Calculated properties

AlNi (#221), dissolved Ag, element-rich limits at μi = μi(pure element) or where a vacancy formation energy reaches zero, other compounds neglected / RPBE on r2SCAN geometries (remark: the same calculation in r2SCAN missed its lab check; this route is in doubt) / equilibrium activation energy of diffusion by Ni vacancies, from its most stable site (Ni-rich) 4.57 eV / equilibrium activation energy of diffusion by Ni vacancies, from its most stable site (Al-rich) 2.32 eV